Calculated properties

| formula | symmetry | method | result |
|---|---|---|---|
| Y3Ir | Pnma | r²SCAN | reflectance (450 nm) 44 %; reflectance (550 nm) 47 %; reflectance (633 nm) 51 %; reflectance (650 nm) 52 % |
| YAg2SnCl8 | P2/m | r²SCAN+rVV10 | resistivity times mean free path along worst axis 354 ×10⁻¹⁶ Ω m² |
| NbRhPt3 | Cmcm | r²SCAN | reflectance (450 nm) 64 %; reflectance (550 nm) 64 %; reflectance (633 nm) 62 %; reflectance (650 nm) 62 % |
| Zr6InBi2 | P-62m | r²SCAN | wavelength (dip in reflectance) 520 nm; reflectance (dip in reflectance) 40 % |